Computed values

In4PSb3 [R3m], (11-20) surface, 11.2 Å film | DFT-PBEsol | calculated smallest direct gap 0.579 eV
YSeF [P63/mmc], (10-10) surface, 3.5 Å film | HISS+SOC | calculated smallest direct gap 3.400 eV